Simulation summary

With PET-OMAD-S (machine-learned potential), we obtain for a neutral S vacancy in TaMoS2Se2 (P-6m2) (24-atom cell, from the pure elements) (remark: doubtful: it includes the strain energy of another functional's geometry) a formation enthalpy of 3.17 eV.
With vdW-DF, we obtain for orthorhombic HfTiNbN3 (010) (Imm2, orthorhombic) (6.5 Å film) (remark: doubtful: it includes the strain energy of another functional's geometry) a surface energy γ of 1.34 J/m2.
Calculations on a neutral vacancy on the molybdenum sublattice (VMo) (site 2 of 2) in hexagonal TiMo3S8 (P-6m2, hexagonal) (36-atom cell, from the pure elements) with PBE+D3(BJ) yield a formation enthalpy of 6.94 eV.
Calculations on hexagonal SrPtAs (11-20) (P6_3/mmc, hexagonal) (8.4 Å film) with DFT-LDA yield a WF of 3.95 eV.
With DFT-LDA, we obtain for hexagonal W4Sn3MoS16 (P-6m2, hexagonal) an electronic DOS in a window of about ±0.4 eV centered on the Fermi energy of 0.189 states/eV per atom.
Calculations on a neutral hafnium-on-niobium antisite (HfNb) in rhombohedral HfNbCN (R3m, rhombohedral) (28-atom cell) with DFT (PBE) yield an electronic DOS in a window of about ±0.4 eV centered on the Fermi energy of 0.288 states/eV per atom.
Calculations on GaSc3B2N6 (Cm) with DFT (PBE) yield an average distance between Sc and its 4 nearest neighbours of 2.086 Å.
Calculations on hcp silver (0001) (9.6 Å film) with DFT (PBEsol) yield an electronic DOS in a window of about ±0.2 eV centered on the Fermi energy of 0.311 states/eV per atom.
With DFT-LDA, we obtain for orthorhombic PtPdGeSi (100) (Pmn2_1, orthorhombic) (7.1 Å film) (remark: doubtful: it includes the strain energy of another functional's geometry) a surface energy γ of 1.76 J/m2.
With DFT (PBE), we obtain for trigonal In2NP (11-20) (P3m1, trigonal) (5.8 Å film) an avg. NN distance rNN of 2.232 Å, a slab thickness between the outermost nuclei of 4.713 Å and a shortest nearest-neighbor distance of 2.085 Å.
Calculations on a freestanding sheet of tantalum carbosulfide with DFT (PBEsol) yield an electronic DOS in a window of about ±0.4 eV centered on the Fermi energy of 0.249 states/eV per atom.
With DFT (PBEsol), we obtain for a manganese-for-copper substitution (MnCu) (next to 2 Ag, 6 Cu and 4 Pt) in orthorhombic PtAgCu2 (Pmm2, orthorhombic) (6.25% Mn) an electronic DOS in a window of about ±0.4 eV centered on the Fermi energy of 0.395 states/eV per atom, a spin polarization near the Fermi level of 1.96 %, a net spin magnetization integrated over the cell of 4.25 μB and a largest local spin magnetic moment μ_spin of 3.640 μB.
With DFT (PBE), we obtain for a bismuth-for-tin substitution (BiSn) (site 2 of 2) in orthorhombic Sn2GeSiO8 (Pmmm, orthorhombic) (1 in 8) (remark: doubtful) a net spin magnetization integrated over the cell of 0.174 μB and a largest local spin magnetic moment μ_spin of 0.034 μB.
With rev-vdW-DF2, we obtain for a freestanding sheet of monoclinic MoSSe (Cm, monoclinic) (2 layers) (remark: doubtful) a valence band maximum below the vacuum level of 5.51 eV.
Calculations on an indium-for-germanium substitution (InGe) in monoclinic GeSi2N4 (Cc, monoclinic) (1 in 4) with DFT (PBE) (remark: doubtful) yield a net spin magnetization integrated over the cell of 0.001 μB and a largest local spin magnetic moment μ_spin of 0.000 μB.
Calculations on In substituting for Ga in GaAlB2N4 (Cm) (1 in 4) with PBE+D3(BJ) (remark: doubtful: it includes the strain energy of another functional's geometry) yield a substitution energy E_sub of 3.16 eV.
Calculations on orthorhombic Al4P3As (Amm2, orthorhombic) with revTPSS yield a calculated band gap of 1.33 eV.
With vdW-DF-cx, we obtain for an indium-for-tin substitution (InSn) (site 2 of 2) in NASICON-type RbSn2P3O12 (1 in 4) a net spin magnetization integrated over the cell of 0.992 μB and a largest local spin magnetic moment μ_spin of 0.066 μB.
With DFT (PBEsol), we obtain for a silicon-for-antimony substitution (SiSb) (next to 4 Al) in tetragonal GaAl2Sb3 (I-4m2, tetragonal) (1 in 15) a substitution energy E_sub of 1.01 eV.
Calculations on hexagonal Re3WS4Se4 (P-6m2, hexagonal) with PBE+D3(BJ) yield an electronic DOS in a window of about ±0.4 eV centered on the Fermi energy of 0.575 states/eV per atom, a spin polarization near the Fermi level of 3.29 % and a largest local spin magnetic moment μ_spin of 0.183 μB.
Calculations on a neutral Hf vacancy (6-fold site) in Hf3Ge2 (P4/mbm) (30-atom cell, Hf-rich) with DFT (PBE) yield a formation enthalpy of 3.08 eV.
Calculations on trigonal Ti3CN2 (P-3m1, trigonal) with GFN1-xTB (tight binding) yield a bulk elastic modulus of 246 GPa.
Calculations on cubic yttrium phosphide (001) (Fm-3m, cubic) (16.8 Å film) with PBE+SOC yield an electronic DOS in a window of about ±0.2 eV centered on the Fermi energy of 0.093 states/eV per atom.
With DFT (PBE), we obtain for the (110) surface of fluorite-type CoSi2 (Fm-3m) (9.5 Å film) an avg. NN distance rNN of 2.307 Å, a slab thickness between the outermost nuclei of 7.594 Å and a shortest nearest-neighbor distance of 2.305 Å.